A B atom (in BCl2; bonded to 2 Cl, and to Si of the surface) of the adsorbed product of the step Si-H* + BCl3 → Si-BCl2* + HCl on Si0.5Ge0.5(100)-(2×1), with one H on each dimer atom (coverage 0.82 per nm²) was studied in r2SCAN on r2SCAN+rVV10 geometries (remark: one random arrangement of the alloy; the product may have lower forms; less sure, as electrons probably drifted into a level that the hole pulls down), where its B Bader charge (core-hole state, incl. hole charge) equals -0.20 e and its adsorbate's uptake of Bader electrons in response to core ionisation (overstates the charge transfer) equals 0.78.
the reaction O2* → 2 O* on Si-terminated tetragonal WSi2(112) precovered with 12.9 O per nm² (1.24 nm² cell) was studied in RPBE//rev-vdW-DF2 (remark: the surface itself rearranges; the layer rearranges into a higher form than its reference, and a lower one may exist; may include a further rebuilding of the surface; any barrier to entering the layer is left out), where its saddle-point energy with respect to the gaseous reactant equals -1.39 eV.
Within r2SCAN, Mn at the [001] Σ13 (510) symmetric tilt grain boundary in bcc Mo (solute coverage of one atom per 0.76 nm²) (remark: not checked against measurements) is found to have a free-surface segregation energy, ΔE$_{seg}$^FS, relative to substitutional solute in bulk Mo, with the solute where cleavage leaves it (negative = segregation favored) of -1.20 eV.
The ligand transfer F* + GeCl4 → Cl* + GeFCl3, which hands Cl to a top In atom (originally bonded to 6 F) on InF$_{3}$ surface with (01$\bar{1}$2) orientation (1.17 nm² supercell) was studied in HSE06-D3(BJ)//r2SCAN+rVV10 (remark: r2SCAN+rVV10 missed its lab check on barriers; a more strongly bound state lies off this path), where its overall energy barrier, desorption included (largest energy rise from any state to any later state) equals 0.33 eV.
Within HSE06, substitutional S on the O site in α-quartz GeO$_{2}$ (P3$_{1}$21) (charge +1, spin 1/2, about C1 symmetry, nucleus: O with 2 Ge at 1.75 to 1.76 Å, 2.94 Å from the atom with the most spin) (remark: a lower, rearranged state exists) is found to have an a$_{iso}$(¹⁷O) of -22.6 MHz, an electron–nuclear dipolar coupling constant T for ¹⁷O (A∥ = A$_{iso}$ + 2T) of -6.10 MHz, an e²qQ/h for ¹⁷O of -7.23 MHz, an asymmetry of the EFG tensor of 0.73, a Voronoi spin population of the atom of 0.040 electrons and a N$_{s}$↑ − N$_{s}$↓ in the atom's PAW sphere of 0.003 electrons.
the reaction Co(iPr-dad)2(g) + 2/3 Si3H8(g) → CoSi2(s) + 4 CH3CCH(g) + 4 HCN(g) + 26/3 H2(g) (iPr-dad: 1,4-diisopropyl-1,4-diazabutadiene) was studied in RPBE//rev-vdW-DF2 (remark: this method missed its lab check, putting depositions too far uphill), where its ΔE$_{elec}$ of reaction equals 11.66 eV, its Gibbs reaction energy at 200 °C, all gases at 1 bar each equals -0.82 eV, its Gibbs reaction energy at 300 °C, all gases at 1 bar each equals -2.98 eV and its Gibbs reaction energy at 400 °C, all gases at 1 bar each equals -5.16 eV.
Within r2SCAN, an O atom (bonded to 1 In and 3 Zn; 2.79 Å from the defect) at an O vacancy holding one H (charge +1; as H on metal; the missing O was bonded to 1 In and 2 Zn; nearest metals Zn at 1.8 Å, Zn at 1.9 Å, In at 2.4 Å, In at 3.4 Å and Zn at 3.5 Å) in a-InZnO (In:Zn = 1:1) (remark: not checked against measurements; a learned potential made the glass; without the cell's charged background, about 0.2 eV higher per unit of positive charge; with the core hole its sign may differ) is found to have an initial-state O 1s binding energy relative to the average for oxygen in the defect-free film of 0.09 eV and an initial-state O 1s core-level shift (CLS) from the same atom's binding energy in the pristine structure of 0.11 eV.
Within transition-state theory on r2SCAN+rVV10, the reaction Zn-O + H2O → Zn-OH + H-O of one molecule with one Zn-O bond in a-ZnSnO$_{3}$ (at one typical 2.06 Å bond of the attacked ZnO5 unit, leaving-group O attached to 2 Sn and 2 Zn, its other bonds at 104°, 109° and 110° to this one) (remark: not checked against measurements; a learned potential made the glass; other bonds change too; may be several orders of magnitude too high; the search is unsure in glasses with a metal; the highest of 2 saddles; the H passes by way of another atom; the energy may include a settling of the glass; a higher saddle may lie on the way; no tunnelling or back reaction) is found to have a lg r at 25 °C (reaction frequency r per bond in s⁻¹, gas uptake equilibrated at 1 bar) of -17.2.
An O atom (bonded to Ru, and to Hf of the surface) of intact adsorbed RuO4 on aminated monoclinic HfO2(001), with 3.8 bridging NH2 and 3.8 bridging OH per nm² (coverage 0.95 per nm²) was studied in r2SCAN on r2SCAN+rVV10 geometries (remark: the surface is metastable, as it has a lower form), where its ground-state QTAIM charge of O equals -0.70 e.
An O atom (bonded to 1 Ga and 3 Zn; 2.96 Å from the defect) at interstitial H (charge -1; as H on metal; nearest metals Zn at 1.6 Å, Zn at 1.7 Å, Zn at 2.8 Å, Zn at 2.8 Å and Ga at 2.9 Å) in In-Ga-Zn oxide (amorphous, 1:3:6 metal atomic ratio) was studied in HSE06 on r2SCAN geometries (remark: such values missed their lab check; a learned potential made the glass; usually not the lowest form at this charge; includes a lasting rearrangement of the glass), where its ¹⁷O QCC (C_Q) equals -1.87 MHz.
Within r2SCAN+rVV10 with HSE06 band edges, S on Te's site in Mg3CdTe4 (P-43m) (an ordered alloy, with the pure elements as reservoirs) (remark: not checked against measurements) is found to have a midgap formation energy of -0.78 eV and an equilibrium charge state for a mid-gap Fermi level of 0.00 e.
Mn substituting for Ti at the (113) twin boundary in C54 TiSi2 (most stable site, one solute atom per 0.72 nm², with a the shortest axis and c the longest) was studied in r2SCAN, where its shortest Mn–Si interatomic distance involving the solute equals 2.33 Å, its shortest Mn–Ti interatomic distance involving the solute equals 3.07 Å, its Bader charge of the Mn solute equals 0.07 e, its Hirshfeld spin moment of the Mn solute equals 1.64 μB and its Voronoi volume of the Mn solute equals 13.0 Å^3.
Within r2SCAN, substitutional Pd on the B site in c-BN (remark: the spin is unsure) is found to have a no. of unpaired e⁻ (charge +2) of 1, a no. of unpaired e⁻ (charge 0) of 3, a no. of unpaired e⁻ (charge -1) of 2, a no. of unpaired e⁻ (charge -2) of 1, a no. of unpaired e⁻ (charge -3) of 0.0 and a Pd site-projected magnetic moment inside the PAW augmentation sphere, defect charge +2 of 0.40 μB.
Substitutional Cu on the In site at the In core of a Lomer dislocation in InP (F$\bar{4}$3m) (Burgers vector 1/2⟨110⟩, line along ⟨110⟩, glide plane (001), core structure: 5/7 ring, one defect per 16.7 Å of line) was studied in HSE06 on r2SCAN geometries (remark: the same calculation in r2SCAN missed its lab check in Si; may be much too strong, as the cell's other dislocations add to the shear; includes the potential of a charged line, which depends on the cell; the crystal between the cell's cores is strongly sheared), where its segregation energy from the bulk (charge state -2) to the dislocation core (charge state +1), Fermi level at mid-gap, sign chosen so that positive means attraction equals 1.19 eV, its defect–dislocation interaction energy at defect charge q = +1, with attraction counted as positive equals 2.41 eV and its defect–dislocation interaction energy at defect charge q = -2, with attraction counted as positive equals 0.02 eV.
Substitutional P on the Mg site in ordered Mg$_{0.25}$Zn$_{0.75}$Se (P$\bar{4}$3m) (ordered alloy) was studied in G₀W₀@r2SCAN + r2SCAN relaxation energies (remark: the host's gap may be too narrow; not converged with the cell's size; not checked against measurements), where its E(0/1+) - E$_{VBM}$ equals 2.06 eV and its E(1-/0) - E$_{VBM}$ equals 2.32 eV.
The band of the antisymmetric Hf-O stretch of O bonded to two Al and Hf (mixed with the bend of OH bonded to two Al; skeletal bend at Al bonded to six O; the lower in wavenumber of 2 such; one mode per cell) at the reacting site after the step O-H* + (O)2HfCl2* → (O)3HfCl* + HCl (earlier: HfCl4 binds at O-H and loses Cl as HCl, then the grafted group loses Cl as HCl to another O-H) on hydroxylated α-Al$_{2}$O$_{3}$(0001) (15.3 bridging OH/nm²) (1.4 nm² surface cell) was studied in r2SCAN+rVV10 (remark: not checked against measurements; the product may have lower forms; less sure, as it couples to atoms that were held), where its integrated IR absorption intensity per cell, polarised along the surface normal equals 2.6 km/mol.